Calculated properties

Bi2Ni9Zn (P4/mmm, tetragonal) by DFT (PBEsol) -> magnetic moment per atom 0.04 μB per atom
Bi4S3Te3 (Cm, monoclinic) by r2SCAN+D3(BJ) -> cell volume per atom 30.2 A^3/atom